DFT-HSE06 run on C2 Ca2 Ni1 [P-3m1] (remark: doubtful: it includes the strain energy of another functional's geometry) finished: ΔEf = -0.11 eV per atom
PET-OMat-S (machine-learned potential) run on (110)-oriented As1 Sc4 Se4 surface [I4/m], 18.0 Å thick film finished: surface energy per unit area = 0.78 J m-2
DFT-HSE06 run on NbZn2Ga [P4/mmm], neutral Ga vacancy, 32-atom cell, from the pure elements (remark: doubtful: it includes the strain energy of another functional's geometry) finished: formation enthalpy = 2.33 eV
DFT-HSE06 run on Al2 As1 In2 P3 [P3m1] finished: a-axis lattice constant = 4.049 angstrom, c-axis length = 13.32 angstrom, mass density = 3.963 g cm⁻³, mean NN distance = 2.455 angstrom, min. internuclear distance = 2.369 angstrom
DFT-HSE06 run on Be4Hg2Zn2Te5Se3 [Cm] (remark: doubtful: it includes the strain energy of another functional's geometry) finished: alloy formation enthalpy from the P3m1 parent compounds Be2HgZnTe4 and Be2HgZnSe4 = 16.23 meV atom⁻¹
DFT-r2SCAN run on Ge4 Ni5 Pd3 [Pm], point defect Zn_{Pd} (site 1 of 3), site fraction 1/6 finished: N(E) within ~0.4 eV of EF = 0.445 states/eV per atom
vdW-DF-cx run on Ga1 Ni1 Sc2, (110)-oriented film, ≈9-Å-thick layer with the outermost Ni substituted by Pd, indices in the ordered crystal's lattice basis finished: N(E) within ~0.2 eV of EF = 0.775 states/eV per atom
PET-OMat-S (machine-learned potential) run on hcp Fe [P63/mmc], Zn substituting for Fe, 1 in 36 finished: substitution energy = 0.72 eV
MN15 run on Br2 I4 Pt1 Rb2 [I4/mmm] finished: calculated max. energy gap near EF = 2.588 eV, calculated energy separation between the highest filled and lowest empty states = 2.588 eV
vdW-DF3-opt1 run on Na4CdAs2 [R-3m] (remark: doubtful: it includes the strain energy of another functional's geometry) finished: ΔEf = -0.39 eV per atom
rev-vdW-DF2 run on S1 Sc8 Se6 Te5 [Pm] finished: ΔEf = -1.50 eV per atom
DFT-PBEsol run on Pb2SSe [P4mm] finished: a-axis lattice constant = 4.244 angstrom, c-axis length = 6.047 angstrom
DFT-HSE06 run on Ba4Bi2O [I4mm], (100) surface, 5.2 Å film finished: ionization energy = 2.41 eV
TASK run on (010)-oriented Cu2 Se3 Si1 surface [Cc], 17.4 Å thick film finished: ionization energy = 5.12 eV
DFT-HSE06 run on I1 Na2 O6 Sc1 [R-3] finished: calculated direct band gap = 4.498 eV
DD-RSH-CAM run on Mg2CdZnTe4 [Cm] finished: calculated max. energy gap near EF = 2.660 eV, calculated energy separation between the highest filled and lowest empty states = 2.660 eV